Task: estimate the harmonic transition-state theory on RPBE//rev-vdW-DF2 result for the reaction NiCl2* + SiI3* → NiCl* + SiClI3* on Ni-terminated δ-Ni2Si(100) (axes b < a < c) (remark: the path may rise further; only an estimate, as no saddle converged; further bonds break past the saddle).
Answer: lg(k_f/s⁻¹) at 200 °C, site-normalised, unit coverages -0.7, lg(k_f/s⁻¹) at 300 °C, site-normalised, unit coverages 1.8, lg(k_f/s⁻¹) at 400 °C, site-normalised, unit coverages 3.5 and base-10 logarithm of the per-site reverse rate constant in s⁻¹ at 300 °C and unit coverages 12.1

Q: What does r2SCAN with semicore states give for an O atom (bonded to 4 In at 2.14 to 2.28 Å) in amorphous In-Ga-Zn oxide (In:Ga:Zn = 4:2:3) (defect-free, quenched sample 4) (remark: such values missed their lab check; a learned potential made the glass)?
A: The ¹⁷O quadrupole coupling C_Q (eQV_zz/h) is 2.17 MHz.